crystal & case & method & remark & ΔG‡ at 25 °C (maximum rise in G from the reactants or any prior minimum) [kJ/mol] \\
\hline
hydrolysis of the Si-O bond of a Si(C$_2$H$_5$)(CH$_3$)$_2$-OSiH$_3$ model cluster (silylated oxide or low-k film) under acidic attack by H$_3$O⁺ in aqueous solution & 3 extra explicit H2O, [etchant] = 1 M, associative alternative to the lowest pathway found & PBE0-D3(BJ)/SMD//B3LYP-D4 & this method missed its lab check; probably too high, as the hydronium must stay beside the bond & 105.2 \\
HF$_2$⁻-induced splitting of Sn(OH)$_2$F-OSn(OH)$_3$ (SnO$_2$ model cluster) at its Sn–O bond under aqueous conditions & +3 explicit H₂O, c(etchant) = 1 mol/L, metal first coordinates the entering group, alternative to the most favorable path found & r2SCAN-D4/SMD//B3LYP-D4 & this method missed its lab check; the metal has fewer neighbors than in many solids, so may react far more easily than its film; the metal may hold too few waters; ωB97M-V's barriers on metals are below measured ones; forms with a further bridge, which can be much lower, were left out & 80.2 \\